First-principles data

At the transition-state theory on r²SCAN+rVV10 level, the etch step *Al + *Br → AlBr(g) (the Al is an adatom, and takes Br from the terrace) on RuAl(110), terrace coverage 1.0 Br/nm² (1.00 nm² cell) (remark: not checked against measurements; r2SCAN+rVV10's magnetism here may be an artefact; the products lie above the transition state) shows a log10 of the rate coefficient for barrier crossing in s⁻¹ at 25 °C of 3.3, a log10 of the rate coefficient for barrier crossing in s⁻¹ at 250 °C of 7.3 and a log10 of the rate coefficient for barrier crossing in s⁻¹ at 600 °C of 9.4.
At the optB88-vdW//rev-vdW-DF2 level, Al–CH3 bond cleavage in adsorbed Al(CH3), giving Al* + CH3*, on Al/Sc-terminated Al3Sc(111) (remark: this method puts whole depositions too far uphill) shows a reaction energy for separately adsorbed reactants and products of 0.29 eV.
According to r²SCAN+rVV10, an isolated slab with 5 metal-atom layers built from bulk P21/c HfO2 in the (-111) orientation (with 3 HCl taken up on each face per 44 Å² cell) (remark: not checked against measurements; sensitive to the arrangement of H) has an absolute vacuum-level difference between the two surfaces of 0.00 eV and an ionisation potential shift relative to the clean slab (measured from the bulk valence band maximum, averaged over the two faces) of 1.43 eV.
At the PBEsol level, the step along [010] on the (100) surface of Ir (Fm-3m) (unreconstructed, one layer high, from the vicinal (301) surface with terraces 5.8 Å wide, for the Ir atom with 6 neighbours within 3.25 Å) shows an outward relaxation perpendicular to the vicinal surface relative to the bulk-terminated position of -0.18 Å, an average relative bond-length change Δd/d_bulk of -3.3 % and an ε_d − E_F (occupied states only) of -2.71 eV.
At the LAK + Boltzmann transport with a constant relaxation time level, Hf2S (No. 194) (r2SCAN structure) (remark: the same calculation in r2SCAN missed its lab check on Hall coefficients for a constant mean free path) shows an ordinary low-field Hall coefficient R_H for B ∥ a at 295 K (negative for electrons) of -14.7 ×10⁻¹⁰ m³/C, an ordinary Hall resistivity per unit field ρ_H/B at 295 K for weak B along c (negative for electron-like conduction) of 2.18 ×10⁻¹⁰ m³/C and a direction-averaged initial slope dρ_H/dB of the ordinary Hall resistivity at 295 K (negative if electron-like) of -9.09 ×10⁻¹⁰ m³/C.
According to r²SCAN-D4//ωB97X-D3(BJ), the gas-phase dissociative ionization e⁻ + IrH(PF3)2 → Ir(PF3)2 + H⁺ + 2 e⁻ (remark: not checked against measurements) has a thermochemical threshold at 0 K of 16.79 eV.
At the ωB97M-V/SMD//B3LYP-D4 level, the second transition state in the aqueous cleavage of the Si-O bond of Si(OH)2F-OSi(OH)3 (a cluster model of SiO2) by HF with H3PO4 (3 further explicit waters, etchant at 1 mol/L, its parts already together, associative path; at this point: H transfer) shows a Si–O(leaving group) Wiberg bond index of 0.40, an IAO net charge q(Si) of the central atom of 1.98 e and an intrinsic atomic orbital (IAO) charge of the departing oxygen of -0.91 e.
According to r²SCAN+rVV10, the reaction NH2(g) + H* → NH3(g) (abstraction by a radical) at a surface Ga atom on H-covered GaN(0001) surface (H on three top atoms in four, 1.05 nm² cell) has a Bader charge of reacting Ga (TS) of 1.52 e, a Bader charge of reacting H (TS) of -0.29 e and a Bader charge of reacting N (TS) of -0.98 e.
According to rev-vdW-DF2, gaseous Sn(OCH2tBu)2 (from the crystal with space group P1, 2 formula units per primitive cell) has an electric dipole moment of 1.75 D, a lowest ω_harm of 26 cm⁻¹ and a d_avg(Sn–O) of 2.008 Å.
According to harmonic transition-state theory on optB88-vdW//rev-vdW-DF2, CO2* decomposition into CO* and O* on molybdenum (110) precovered with 7.1 CO nm⁻² (1.12 nm² cell) (remark: the same calculation in rev-vdW-DF2 missed its lab check on clean surfaces' barriers; no saddle, as the path falls straight to the products) has a log10(k_f/s⁻¹) at 200 °C of 13.0, a log10(k_f/s⁻¹) at 300 °C of 13.1, a log10(k_f/s⁻¹) at 400 °C of 13.1 and a log10 of the reverse rate constant in s⁻¹ at 300 °C, per site at unit coverages of -1.7.
At the PBEsol (partly with r²SCAN force constants) + T-matrix and Boltzmann transport level, P on As's site in zinc-blende GaAs (F-43m) (neutral, 1e20 defects/cm³) (remark: the same calculation in r2SCAN missed its lab check) shows a κ_lat(200 K) of 50.2 W/(m·K), a κ_lat(400 K) of 23.5 W/(m·K) and a κ_lat(600 K) of 14.9 W/(m·K).
At the HSE06 level, polar orthorhombic (Pca21) Hf0.5Zr0.5O2 with La on 3.12% of the cation sites and F on 1.56% of the anion sites (stress-free, one quasi-random Zr16Hf15LaO63F cell, single domain, axis 1 the long one and 3 along the polarization as counted from fluorite) (remark: not checked against measurements) shows a piezoelectric tensor component d33 of -1.8 pm/V, a piezoelectric tensor component d31 of -4.7 pm/V, a piezoelectric tensor component d32 of -1.8 pm/V, a piezoelectric tensor component d15 of -4.2 pm/V, a piezoelectric tensor component d24 of 6.4 pm/V and a d33,f of a substrate-clamped film along the c axis of -3.60 pm/V.